a shorted capacitor of polar (Pca21) Hf0.5Zr0.5O2 (001) between Mo(110) electrodes, 8 cation planes thick, ordered alloy, bcc Mo strained to fit the film, abrupt single-domain model, polarization counted from cubic fluorite, with 1/2 O removed for each outermost cation at its top interface, polarized away from the top interface
functional: PBEsol with a finer k-mesh on r2SCAN+rVV10 geometries
remark: not checked against measurements; includes any change in the interface's reconstruction
uncorrected oxygen removal energy at the stoichiometric interface with respect to O<sub>2</sub> at 0 K: 4.23 eV per O removed